Calculated properties

Crystal, Case, Functional, Remark, Result
gas-phase reaction SeHF → SeH + F, -, a collision-limit estimate on ωB97M(2)//PBE0-D3(BJ), not checked against measurements, upper limit of log10 k∞ (k∞ in s⁻¹) at 200 °C -19.7; upper limit of log10 k∞ (k∞ in s⁻¹) at 300 °C -13.5; upper limit of log10 k∞ (k∞ in s⁻¹) at 400 °C -9.2
gas-phase reaction InMe2(Me-amd) → InMe(Me-amd) + Me, "Me-amd: N,N'-dimethylacetamidinato", a collision-limit estimate on r2SCAN-D4//PBE0-D3(BJ), not checked against measurements, upper limit of log10 k∞ (k∞ in s⁻¹) at 200 °C -8.6; upper limit of log10 k∞ (k∞ in s⁻¹) at 300 °C -3.9; upper limit of log10 k∞ (k∞ in s⁻¹) at 400 °C -0.5
gas-phase reaction AlEt3(OMe2) → AlEt3 + Me2O, -, a collision-limit estimate on CCSD(T)//PBE0-D3(BJ), not checked against measurements, upper limit of log10 k∞ (k∞ in s⁻¹) at 200 °C 8.4; upper limit of log10 k∞ (k∞ in s⁻¹) at 300 °C 10.1; upper limit of log10 k∞ (k∞ in s⁻¹) at 400 °C 11.2
the gas-phase reaction Mo(NEt2)5 → Mo(NEt2)4 + NEt2, -, a collision-limit estimate on PBE0-D3(BJ), not checked against measurements, upper limit of log10 k∞ (k∞ in s⁻¹) at 200 °C 12.7
gas-phase reaction [La(SiMe3)3]2 → 2 La(SiMe3)3, -, a collision-limit estimate on ωB97M-V//PBE0-D3(BJ), not checked against measurements, upper limit of log10 k∞ (k∞ in s⁻¹) at 200 °C -14.1; upper limit of log10 k∞ (k∞ in s⁻¹) at 300 °C -7.6; upper limit of log10 k∞ (k∞ in s⁻¹) at 400 °C -3.1
gas-phase reaction [Zn(NEt2)2]2 → 2 Zn(NEt2)2, -, a collision-limit estimate on PBE0-D3(BJ), not checked against measurements, upper limit of log10 k∞ (k∞ in s⁻¹) at 200 °C 5.4; upper limit of log10 k∞ (k∞ in s⁻¹) at 300 °C 7.9; upper limit of log10 k∞ (k∞ in s⁻¹) at 400 °C 9.7
gas-phase reaction AlMe2(tBu) → AlMe2 + tBu, -, a collision-limit estimate on ωB97M(2)//PBE0-D3(BJ), not checked against measurements, upper limit of log10 k∞ (k∞ in s⁻¹) at 200 °C -13.7; upper limit of log10 k∞ (k∞ in s⁻¹) at 300 °C -8.0; upper limit of log10 k∞ (k∞ in s⁻¹) at 400 °C -4.0
the gas-phase reaction [SnF4]2 → 2 SnF4, -, a collision-limit estimate on ωB97M(2)//PBE0-D3(BJ), not checked against measurements, upper limit of log10 k∞ (k∞ in s⁻¹) at 200 °C 9.7; upper limit of log10 k∞ (k∞ in s⁻¹) at 300 °C 11.1; upper limit of log10 k∞ (k∞ in s⁻¹) at 400 °C 12.1
gas-phase reaction Ru(dmap)3 → Ru(dmap)2 + dmap, dmap: 1-dimethylamino-2-propoxo, a collision-limit estimate on ωB97M(2)//PBE0-D3(BJ), not checked against measurements; a ground state's spin is unsure, upper limit of log10 k∞ (k∞ in s⁻¹) at 200 °C -10.4; upper limit of log10 k∞ (k∞ in s⁻¹) at 300 °C -4.7; upper limit of log10 k∞ (k∞ in s⁻¹) at 400 °C -0.7
gas-phase reaction [AlH2Et]2 → 2 AlH2Et, -, a collision-limit estimate on ωB97M-V//PBE0-D3(BJ), not checked against measurements, upper limit of log10 k∞ (k∞ in s⁻¹) at 200 °C 3.9; upper limit of log10 k∞ (k∞ in s⁻¹) at 300 °C 6.7; upper limit of log10 k∞ (k∞ in s⁻¹) at 400 °C 8.7
the gas-phase reaction PMe2(SiH3) → PMe2 + SiH3, -, a collision-limit estimate on CCSD(T)//PBE0-D3(BJ), not checked against measurements, upper limit of log10 k∞ (k∞ in s⁻¹) at 200 °C -12.9; upper limit of log10 k∞ (k∞ in s⁻¹) at 300 °C -7.5; upper limit of log10 k∞ (k∞ in s⁻¹) at 400 °C -3.7
gas-phase reaction Sn(hfac)2 → Sn(hfac) + hfac, hfac: hexafluoroacetylacetonato, a collision-limit estimate on ωB97M-V//PBE0-D3(BJ), not checked against measurements, upper limit of log10 k∞ (k∞ in s⁻¹) at 200 °C -20.7; upper limit of log10 k∞ (k∞ in s⁻¹) at 300 °C -13.4; upper limit of log10 k∞ (k∞ in s⁻¹) at 400 °C -8.2
gas-phase reaction [ZnCl2]2 → 2 ZnCl2, -, a collision-limit estimate on ωB97M(2)//PBE0-D3(BJ), not checked against measurements, upper limit of log10 k∞ (k∞ in s⁻¹) at 200 °C 7.1; upper limit of log10 k∞ (k∞ in s⁻¹) at 300 °C 8.7; upper limit of log10 k∞ (k∞ in s⁻¹) at 400 °C 9.9
gas-phase reaction SbHMe2 → SbMe2 + H, -, a collision-limit estimate on ωB97M-V//PBE0-D3(BJ), not checked against measurements, upper limit of log10 k∞ (k∞ in s⁻¹) at 200 °C -14.0; upper limit of log10 k∞ (k∞ in s⁻¹) at 300 °C -8.7; upper limit of log10 k∞ (k∞ in s⁻¹) at 400 °C -5.0
the gas-phase reaction Zr(OH)3 → Zr(OH)2 + OH, -, a collision-limit estimate on r2SCAN-D4//PBE0-D3(BJ), not checked against measurements; a ground state's spin is unsure, upper limit of log10 k∞ (k∞ in s⁻¹) at 200 °C -44.0; upper limit of log10 k∞ (k∞ in s⁻¹) at 300 °C -33.5; upper limit of log10 k∞ (k∞ in s⁻¹) at 400 °C -26.1
gas-phase reaction GaCpCl2 → GaCl2 + Cp, -, a collision-limit estimate on CCSD(T)//PBE0-D3(BJ), not checked against measurements, upper limit of log10 k∞ (k∞ in s⁻¹) at 200 °C -9.7; upper limit of log10 k∞ (k∞ in s⁻¹) at 300 °C -4.6; upper limit of log10 k∞ (k∞ in s⁻¹) at 400 °C -1.0
gas-phase reaction V(NtBu)Cl3 → V(NtBu)Cl2 + Cl, -, a collision-limit estimate on ωB97M(2)//PBE0-D3(BJ), not checked against measurements, upper limit of log10 k∞ (k∞ in s⁻¹) at 200 °C -23.8; upper limit of log10 k∞ (k∞ in s⁻¹) at 300 °C -16.5; upper limit of log10 k∞ (k∞ in s⁻¹) at 400 °C -11.4
gas-phase reaction Ir(Me-amd)3 → Ir(Me-amd)2 + Me-amd, "Me-amd: N,N'-dimethylacetamidinato", a collision-limit estimate on PBE0-D3(BJ), not checked against measurements, upper limit of log10 k∞ (k∞ in s⁻¹) at 200 °C -9.0; upper limit of log10 k∞ (k∞ in s⁻¹) at 300 °C -3.8; upper limit of log10 k∞ (k∞ in s⁻¹) at 400 °C -0.2
gas-phase reaction MnF3 → MnF2 + F, -, a collision-limit estimate on ωB97M-V//PBE0-D3(BJ), not checked against measurements, upper limit of log10 k∞ (k∞ in s⁻¹) at 200 °C -18.1; upper limit of log10 k∞ (k∞ in s⁻¹) at 300 °C -12.2; upper limit of log10 k∞ (k∞ in s⁻¹) at 400 °C -8.0
the gas-phase reaction AlH2(NCO) → AlH2 + NCO, -, a collision-limit estimate on ωB97M(2)//PBE0-D3(BJ), not checked against measurements, upper limit of log10 k∞ (k∞ in s⁻¹) at 200 °C -39.8; upper limit of log10 k∞ (k∞ in s⁻¹) at 300 °C -29.7; upper limit of log10 k∞ (k∞ in s⁻¹) at 400 °C -22.6
the gas-phase reaction GeCl3Br → GeCl3 + Br, -, a collision-limit estimate on ωB97M-V//PBE0-D3(BJ), not checked against measurements, upper limit of log10 k∞ (k∞ in s⁻¹) at 200 °C -15.9; upper limit of log10 k∞ (k∞ in s⁻¹) at 300 °C -10.1; upper limit of log10 k∞ (k∞ in s⁻¹) at 400 °C -6.1
gas-phase reaction ZnMe(NEtMe) → ZnMe + NEtMe, -, a collision-limit estimate on ωB97M(2)//PBE0-D3(BJ), not checked against measurements, upper limit of log10 k∞ (k∞ in s⁻¹) at 200 °C -15.2; upper limit of log10 k∞ (k∞ in s⁻¹) at 300 °C -9.3; upper limit of log10 k∞ (k∞ in s⁻¹) at 400 °C -5.1
the gas-phase reaction TeCl2 → TeCl + Cl, -, a collision-limit estimate on ωB97M-V//PBE0-D3(BJ), not checked against measurements; spin-orbit coupling is treated only roughly, upper limit of log10 k∞ (k∞ in s⁻¹) at 200 °C -11.4; upper limit of log10 k∞ (k∞ in s⁻¹) at 300 °C -6.7; upper limit of log10 k∞ (k∞ in s⁻¹) at 400 °C -3.3
gas-phase reaction SiH3Cl → SiH3 + Cl, -, a collision-limit estimate on CCSD(T)//PBE0-D3(BJ), not checked against measurements, upper limit of log10 k∞ (k∞ in s⁻¹) at 200 °C -32.6; upper limit of log10 k∞ (k∞ in s⁻¹) at 300 °C -24.0; upper limit of log10 k∞ (k∞ in s⁻¹) at 400 °C -17.9
gas-phase reaction BH3(OMe2) → BH3 + Me2O, -, a collision-limit estimate on r2SCAN-D4//PBE0-D3(BJ), not checked against measurements, upper limit of log10 k∞ (k∞ in s⁻¹) at 200 °C 8.1; upper limit of log10 k∞ (k∞ in s⁻¹) at 300 °C 9.7; upper limit of log10 k∞ (k∞ in s⁻¹) at 400 °C 10.8
the gas-phase reaction ScCl3(AsH3) → ScCl3 + AsH3, -, a collision-limit estimate on ωB97M-V//PBE0-D3(BJ), not checked against measurements, upper limit of log10 k∞ (k∞ in s⁻¹) at 200 °C 8.9; upper limit of log10 k∞ (k∞ in s⁻¹) at 300 °C 10.3; upper limit of log10 k∞ (k∞ in s⁻¹) at 400 °C 11.3
the gas-phase reaction MoCl6 → MoCl5 + Cl, -, a collision-limit estimate on ωB97M(2)//PBE0-D3(BJ), not checked against measurements, upper limit of log10 k∞ (k∞ in s⁻¹) at 200 °C 3.8; upper limit of log10 k∞ (k∞ in s⁻¹) at 300 °C 6.2; upper limit of log10 k∞ (k∞ in s⁻¹) at 400 °C 8.0
gas-phase reaction TaF5(CO) → TaF5 + CO, -, a collision-limit estimate on ωB97M(2)//PBE0-D3(BJ), not checked against measurements, upper limit of log10 k∞ (k∞ in s⁻¹) at 200 °C 12.7
gas-phase reaction Mo(tBu)F5 → MoF5 + tBu, -, a collision-limit estimate on ωB97M(2)//PBE0-D3(BJ), not checked against measurements, upper limit of log10 k∞ (k∞ in s⁻¹) at 200 °C 8.9; upper limit of log10 k∞ (k∞ in s⁻¹) at 300 °C 10.9; upper limit of log10 k∞ (k∞ in s⁻¹) at 400 °C 12.3
the gas-phase reaction P(nPr)Cl2 → PCl2 + nPr, -, a collision-limit estimate on CCSD(T)//PBE0-D3(BJ), not checked against measurements, upper limit of log10 k∞ (k∞ in s⁻¹) at 200 °C -12.0; upper limit of log10 k∞ (k∞ in s⁻¹) at 300 °C -6.4; upper limit of log10 k∞ (k∞ in s⁻¹) at 400 °C -2.5
the gas-phase reaction HfEt(OMe)3 → Hf(OMe)3 + Et, -, a collision-limit estimate on CCSD(T)//PBE0-D3(BJ), not checked against measurements, upper limit of log10 k∞ (k∞ in s⁻¹) at 200 °C -11.6; upper limit of log10 k∞ (k∞ in s⁻¹) at 300 °C -5.9; upper limit of log10 k∞ (k∞ in s⁻¹) at 400 °C -1.9
gas-phase reaction SnMe3(OEt) → SnMe2(OEt) + Me, -, a collision-limit estimate on CCSD(T)//PBE0-D3(BJ), not checked against measurements, upper limit of log10 k∞ (k∞ in s⁻¹) at 200 °C -13.6; upper limit of log10 k∞ (k∞ in s⁻¹) at 300 °C -8.0; upper limit of log10 k∞ (k∞ in s⁻¹) at 400 °C -4.1